First-principles data

compound  case  method  remark  switching energy barrier [meV per 4-atom cell]
1L-SnS (SnS-type)  at -2% strain along the zigzag axis with the other axis held, uniform polarization reversal at fixed lattice  LDA  not checked against measurements  1.08